DFT results

At the MACE-MPA-0 (machine-learned potential) level, ZnHg₄Se₄Te (space group I4̄m2) shows a lowest zone-center optical phonon frequency (negative if imaginary) of 17.17 cm^-1.

At the HSE06 level, In₄PAs₂Sb (space group P4̄m2) shows a computed electronic band gap of 0.35 eV.

According to GW (G₀W₀@HSE06), Ga3PAsSb (space group Cm) (on the lattice of Al3PAsSb) has a computed electronic band gap of 1.43 eV.

At the PET-MAD-S 1.6 (machine-learned potential) level, ZnInAlO₄ (space group Imma) shows a lowest zone-center optical phonon frequency (negative if imaginary) of 103.6 cm^-1, a directionally averaged lattice thermal conductivity κ_L at 300 K of 13.18 W/m-K and an isotropic average of the lattice thermal conductivity tensor at 300 K in the absence of isotopic disorder of 13.31 W/m-K.

At the HSE06 level, CaAlGa₃O₇ (space group P1) shows a computed direct gap E_g,dir of 4.750 eV.

At the SevenNet-0 (machine-learned potential) level, CdSnSe₂ (space group P4/mmm) shows a lowest zone-center optical phonon frequency (negative if imaginary) of -39.07 cm^-1.

At the HSE06 level, Ca₂ZnNi₂ (space group Immm) (+1.6% equibiaxial strain in (100), other strain components zero) shows a lowest zone-center optical phonon frequency (negative if imaginary) of 76.96 cm^-1.

At the SevenNet-0 (machine-learned potential) level, NbRhPtZn (space group I-4m2) shows a bulk elastic modulus of 188 GPa.

According to HSE06, Ru₅Rh₃ (space group Amm2) has a computed electronic band gap of 0.00 eV.

According to r2SCAN, Hf₂TiAu₉ (space group P3̄m1) has a net magnetization of 0.18 Bohr magnetons per atom.

According to PBE0, InAl2GaBAs5 (space group Cm) has a maximum phonon frequency at Γ (simulation cell) of 607.0 cm^-1.

According to PBEsol, CdPt₅P (space group P4/mmm) has a lowest zone-center optical phonon frequency (negative if imaginary) of 62.03 cm^-1.